## Mg₄RhAu (space group P4/mmm)
SevenNet-l3i5 (machine-learned potential) results
remark: doubtful: it relaxed to a cell whose proportions differ from the given one's by over 8%; without LO-TO splitting
highest optical phonon frequency at Γ: 335 cm^-1

## CsSrInI₆ (space group P312)
GGA-PBEsol results
remark: without LO-TO splitting
highest optical phonon frequency at Γ: 147 cm^-1